With LDA on r2SCAN+rVV10 geometries, we obtain for an orthorhombic (Pca2_1) Hf0.5Zr0.5O2(001) ferroelectric capacitor with Ti-terminated TiN(111) electrodes at zero bias (thickness 8 cation planes, ordered alloy, rock-salt TiN strained to the film's in-plane lattice, abrupt single-domain, P relative to the cubic fluorite reference, top interface reduced by 1/2 O per outermost cation, P oriented toward the top interface) (remark: not checked against measurements; the film became distorted at an interface; the reference film became distorted at an interface) a Φn(top interface) − Φn(stoichiometric top interface) of 0.03 eV.